DFT results

When ordered Sc0.5Al0.5N in R-3m is calculated with GGA-PBE, the static k value is 37.0.

We ran PET-OMat-S (machine-learned potential) on Hf3InN4 in Pm-3m and found that its isotropic shear modulus μ (Hill approximation) is 115.5 GPa, its polycrystalline Young's modulus (Hill) is 295.0 GPa, its C11 is 434.4 GPa, its C12 is 114.3 GPa, its C44 is 92.56 GPa and its VRH Poisson's ratio is 0.278.

We ran GGA-PBEsol on T′-La2CuO4 and found that its unit cell dimension a is 3.961 Å, its unit-cell parameter c is 12.49 Å, its density is 6.866 g/cm3 and its mean nearest-neighbour (NN) spacing is 2.194 Å. When it is measured, a = 3.778, c = 13.093 Å (tetragonal K2NiF4 type). When La2CuO4 (Cmce) is measured, the density is 7.03 g/cm³ (single crystal, annealed in N2).

We ran r²SCAN on YSc4InN6 in C2/m (+2.4% biaxial strain in the (001) plane, other dimensions held) and found that its direction-averaged hole mass mh (harmonic mean) is 0.490 m0, its strain energy is 19.93 meV per atom and its mean biaxial stress (tension positive) is 10.71 GPa.

When ordered Hg0.5Zn0.5Se in P3m1 is calculated with r²SCAN, the lowest ω_opt(Γ) (< 0 if imaginary) is 30.21 cm⁻¹.

We ran r2SCAN+SOC on WCrGe2Si2 in Amm2 (+1% biaxial strain in the (001) plane) and found that its strain energy is 3.615 meV per atom and its mean biaxial stress (tension positive) is 4.191 GPa.

When a 2D slab of VMoSeTe3 is calculated with GGA-PBEsol (remark: doubtful), the work function Φ is 5.09 eV.

When Na3OI in Pm-3m (+2.4% biaxial strain in the (001) plane, other dimensions held) is calculated with LDA, the strain energy is 5.984 meV per atom and the mean biaxial stress (tension positive) is 1.943 GPa.

We ran PET-OMat-S (machine-learned potential) on Co2NI in P3m1 and found that its B0 is 65 GPa.

We ran MACE-MPA-0+D3(BJ) (machine-learned potential) on MgH4ZnO4 in P2/m and found that its B0 is 72 GPa.

We ran WC on Cu2ScN2I in I-4m2 and found that its density of states within about 0.2 eV of the Fermi energy is 0.329 states/eV per atom.

We ran WC on ordered Mg0.125Zn0.875O in Pm (-1.5% uniaxial strain along [001]) and found that its direction-averaged hole mass mh (harmonic mean) is 0.560 m0.

We ran revPBE on Cu2ZnZrS4 in I-4 (remark: without LO-TO splitting) and found that its top zone-centre optical mode is 350 cm⁻¹.

When HfTiCu2Ge2 in I4mm (+1.2% biaxial strain in the (110) plane) is calculated with GGA-PBEsol, the density of states within about 0.2 eV of the Fermi energy is 0.329 states/eV per atom, the strain energy is 4.481 meV per atom and the mean biaxial stress (tension positive) is 4.119 GPa.

We ran PET-OMAD-S+D3(BJ) (machine-learned potential) on W4Se5Te3 in Cm and found that its isotropic shear modulus μ (Hill approximation) is 46.23 GPa and its polycrystalline Young's modulus (Hill) is 113.6 GPa.

We ran LDA on HfNbTiO6 in P3m1 and found that its ΔEf is -3.30 eV atom⁻¹.

When ordered In0.5Ga0.5N in P3m1 (+1.5% uniaxial strain along [1-100]) is calculated with r²SCAN, the effective mass of electrons is 0.08 m0.

We ran MACE-MPA-0 (machine-learned potential) on WPt2 in Immm and found that its lowest ω_opt(Γ) (< 0 if imaginary) is 86.82 cm⁻¹.

When B2 RuAl in Pm-3m (-2.4% uniaxial strain along [001]) is calculated with GGA-PBE (remark: without LO-TO splitting), the top zone-centre optical mode is 316 cm⁻¹.

When Hf3VCN3 in I4mm (+0.5% biaxial strain in the (001) plane) is calculated with PET-OMat-S (machine-learned potential), the volume is 11.5 Å^3/atom.

We ran GGA-PBE on HfTaC2 in R-3m and found that its volume is 11.8 Å^3/atom.

We ran GGA-PBE on MnRhSi in Pnma and found that its volume is 13.8 Å^3/atom.

We ran GGA-PBE on Y2MnFeO6 in P4/mmm (on the lattice of La2MnFeO6) and found that its mean nearest-neighbour (NN) spacing is 2.090 Å and its average nearest-neighbor distance at the 12-coordinate Y site is 2.745 Å.

We ran PW91 on Pb3ZrPtS7 in I4mm (remark: doubtful) and found that its density of states within about 0.4 eV of the Fermi energy is 0.239 states/eV per atom.